Computed values

* 4H-silicon carbide, cadmium-on-silicon substitution, 4H structure, defect charge -1, electron spin 1/2, hexagonal silicon lattice position, roughly C1 symmetry: DD-PBE0 on HSE06 geometries net spin on all the C atoms 0.87 electrons, net spin on all the Cd atoms 0.08 electrons, net spin on all the Si atoms 0.05 electrons